fcc nickel / GGA-PBE / Debye temperature from elastic wave velocities 485.4 K [expt.: Debye temperature 450 K (fcc)]
Ag₃CdNiSe₄ [P4̄3m], ↑↓↑↓ spin stacking of (111) planes / GGA-PBEsol / calculated band gap E_g 0.00 eV
GeSc₂Se₂Te₂ [I4̄m2] / r²SCAN / CBM effective mass 0.49 m_e
GaAlNAs [R3m] / revPBE / near-Fermi-level density of states (DOS, window half-width ≈ 0.2 eV) 0.150 states/eV per atom
TaSSe [P6̄m2] / PW91 / calculated band gap E_g 0.00 eV [expt.: TaSSe (1T, P-3m1): band gap 0 eV (a metal, no gap)]
RhCo [R-3m], +1% uniaxial strain along [1-100] / GGA-PBEsol / length of lattice vector a 2.621 Å / c 12.46 Å / ρ 10.95 g cm⁻³ / mean nearest-neighbor separation 2.566 Å / minimum distance from Co to its nearest neighbors 2.566 Å / maximum first-shell bond length around cobalt 2.621 Å
beta-carborundum, at 2.5 GPa / GGA-PBE / calculated band gap E_g 1.36 eV [expt.: SiC (β (cubic, 3C), F-43m) at ambient pressure: band gap 2.3 eV]
LaPtSb [P6̄m2] / GGA-PBEsol / ρ 10.22 g cm⁻³ / mean nearest-neighbor separation 2.863 Å / length of lattice vector a 4.543 Å / c 4.141 Å / mean distance between the lanthanum site and the 12 closest atoms 3.342 Å